Computed values

HSE06-D3(BJ)//r2SCAN+rVV10 with a ωB97M-V cluster correction run on (101)-oriented alpha-cristobalite SiO2 with a silanol number of 4.9 OH/nm2 (all single silanols), reaction OH* + NH3 → NH2* + H2O (surface group's replacement), simulation box cross-sectional area: 1.63 nm2 (remark: not checked against measurements) finished: binding energy of the reactant to the surface (negative if bound) = -0.70 eV, net energy change from isolated reactants to isolated products = 0.42 eV, reaction energy from isolated reactants to adsorbed products (before desorption) = -0.26 eV, gaseous product desorption energy = 0.68 eV